Calculated properties

a-SiO₂ with a surface OH coverage of 4.1 per nm², tricarbonyl(cycloheptatriene)molybdenum adsorbed on a full inhibitor layer of bis(dimethylamino)dimethylsilane (bound by SiMe2(NMe2)2 + H* → SiC4H12N* + C2H7N; 2.1 per nm²), less one molecule per cell,, 1.45 nm² cell, gas at 10 Pa by transition-state theory on r²SCAN+rVV10 (remark: not checked against measurements; one patch of a glass that a learned potential made; the reference layer relaxed to a lower form; the slab has a lower form; with estimated vibrations) -> log10 of the equilibrium fractional coverage by the intact molecule, ignoring reactions (250 °C) -7.1
a-Al₂O₃ with a surface OH coverage of 7.2 per nm², pentanenitrile adsorbed, 1.11 nm² cell, gas at 10 Pa by transition-state theory on optB88-vdW//r²SCAN+rVV10 (remark: not checked against measurements; one patch of a glass that a learned potential made; the slab has a lower form) -> log10 of the equilibrium fractional coverage by the intact molecule, ignoring reactions (250 °C) -2.1
TiN (100), bare, bis(ethylcyclopentadienyl)ruthenium adsorbed on a full inhibitor layer of hexafluoroacetylacetone (enol) (bound by Hhfac → C5HO2F6* + ½ H2; 2.8 per nm²), less one molecule per cell,, 1.78 nm² cell, gas at 10 Pa by transition-state theory on r²SCAN+rVV10 (remark: not checked against measurements; its electronic state is in doubt; with estimated vibrations) -> log10 of the equilibrium fractional coverage by the intact molecule, ignoring reactions (250 °C) -8.7
clean (110) surface of tungsten, bis(2,4-dimethylpentadienyl)ruthenium adsorbed, 1.13 nm² cell, gas at 10 Pa by transition-state theory on optB88-vdW//r²SCAN+rVV10 (remark: not checked against measurements; crowded by its periodic images; the adsorbed molecule has a nearly broken bond) -> log10 of the equilibrium fractional coverage by the intact molecule, ignoring reactions (250 °C) 0.0
amorphous HfO2 with 6.7 OH per nm², tetrakis(dimethylamido)hafnium adsorbed on a full inhibitor layer of aniline (bound by aniline + OH* → C6H6N* + H2O; 4.2 per nm²), 1.19 nm² cell, gas at 10 Pa by transition-state theory on r²SCAN+rVV10 (remark: not checked against measurements; one patch of a glass that a learned potential made; with estimated vibrations) -> log10 of the equilibrium fractional coverage by the intact molecule, ignoring reactions (250 °C) -9.2
amorphous Si3N4 with 4.3 NH2 and 4.3 NH per nm², bis(ethylcyclopentadienyl)ruthenium adsorbed on a full inhibitor layer of acetylacetone (enol) (bound by Hacac + NH2* → C5H7O2* + NH3; 3.4 per nm²), 1.16 nm² cell, gas at 10 Pa by transition-state theory on ωB97M-V//r²SCAN+rVV10 (remark: not checked against measurements; one patch of a glass that a learned potential made; the slab has a lower form; with estimated vibrations) -> log10 of the equilibrium fractional coverage by the intact molecule, ignoring reactions (250 °C) -6.6
clean (0001) surface of ruthenium, tricarbonyl(trimethylenemethane)ruthenium adsorbed on a full inhibitor layer of aniline (bound by aniline → C6H6N* + ½ H2; 1.9 per nm²), 1.57 nm² cell, gas at 10 Pa by transition-state theory on optB88-vdW//r²SCAN+rVV10 (remark: not checked against measurements; with estimated vibrations) -> log10 of the equilibrium fractional coverage by the intact molecule, ignoring reactions (250 °C) 0.0
clean (111) surface of copper, bis(ethylcyclopentadienyl)ruthenium adsorbed on a full inhibitor layer of ethanethiol (bound by EtSH → C2H5S* + ½ H2; 6.1 per nm²), less one molecule per cell,, 1.48 nm² cell, gas at 10 Pa by transition-state theory on optB88-vdW//r²SCAN+rVV10 (remark: not checked against measurements; with estimated vibrations) -> log10 of the equilibrium fractional coverage by the intact molecule, ignoring reactions (250 °C) -5.5